1. Rb2ZnCoF6 (space group Fm-3m): r2SCAN+U net magnetic moment μ 0.00 μB/atom
2. tetragonal HfRhIrIn (space group I$\bar{4}$m2): DFT-r2SCAN DOS(E$_{F}$) 0.23 per eV per atom
3. double perovskite Sr$_{2}$LuRuO$_{6}$: DFT-r2SCAN electron occupation of the 2p subshell per oxygen atom 5.0, occupied O 2p band centre relative to the VBM -2.62 eV
4. rhombohedral LaNi$_{2}$Cu (space group R$\bar{3}$m): DFT-r2SCAN absorption cross section per particle volume (C$_{abs}$/V) for a small sphere immersed in water, 400 to 700 nm 14 μm²/μm³, absorption cross section per particle volume (C$_{abs}$/V) for a small sphere immersed in water, 700 to 1350 nm 4.1 μm²/μm³
5. MgCoNiSn (space group F-43m): DFT-r2SCAN net magnetic moment μ 0.36 μB/atom
6. monoclinic Y$_{3}$Pt$_{2}$Ga$_{4}$ (space group C2/m): DFT-r2SCAN mean Y Bader volume 15.2 Å3, mean Pt Bader volume 27.8 Å3, mean Ga Bader volume 19.8 Å3
7. monoclinic Ba$_{6}$Au$_{3}$P (space group P2$_{1}$/c): DFT-r2SCAN DOS at E$_{F}$ with SOC 0.68 per eV per atom
8. orthorhombic NpHfSe$_{4}$ (space group Imma): r2SCAN+rVV10 electron density-of-states effective mass 8.1 m_e, effective conduction band density of states (300 K) 5.8e+20 cm⁻³, gap to the next-higher conduction band in the same spin channel 0.00 eV, hole effective mass m$_{h}$* 2.1 m_e, DOS effective mass m*$_{DOS}$ (holes) 1.9 m_e, valence band effective density of states N$_{v}$ at 300 K 6.4e+19 cm⁻³
9. Rb3La3US8 (space group R-3m, #166): r2SCAN+rVV10 shifted to the HSE06 gap n$_{∞}$ 2.01, clamped-ion dielectric permittivity ε(∞) 4.03, n(589 nm) 2.08, optical birefringence (λ → ∞) 0.150, birefringence at 589 nm 0.188, direct absorption onset at α = 1 μm⁻¹ 2.66 eV
10. tetragonal La$_{8}$Ge$_{5}$Sb (space group I$\bar{4}$): DFT-r2SCAN calculated VBM–CBM gap 0.00 eV
11. monoclinic NaV$_{2}$Cl$_{6}$ (space group C2/m): DFT-HSE06 calculated E$_{g}$ (direct) 1.04 eV
12. Ni2CoSb (space group P4/mmm): DFT-r2SCAN unsigned quadrupole coupling constant (QCC) of Co 18.6 MHz, frequency of the uppermost Co NQR line 3.99 MHz, Sb-site V$_{zz}$ 1.72 ×10²¹ V/m², EFG asymmetry parameter η at the Sb site 0.00, unsigned quadrupole coupling constant (QCC) of Sb 22.5 MHz, frequency of the uppermost Sb NQR line 6.76 MHz